| crystal | symmetry | case | method | result |
|---|---|---|---|---|
| Co3PtPd2 | C2/m | - | r²SCAN+rVV10 | DOS within ~0.2 eV of EF 0.882 states/eV per atom; spin polarization P close to the Fermi level -71.41 %; maximum site-projected spin moment 2.136 Bohr magnetons |
| Ba2In2Bi2P (010) | C2/m | 6.5 Å film | GGA-PBEsol | DOS within ~0.2 eV of EF 0.275 states/eV per atom |
| HfTaSe2Te2 | P2/m | - | r²SCAN+rVV10+SOC | DOS within ~0.2 eV of EF 0.433 states/eV per atom |
| Zr4Mn (101) | I4/m | 8.9 Å film | GGA-PBEsol | DOS within ~0.2 eV of EF 1.133 states/eV per atom |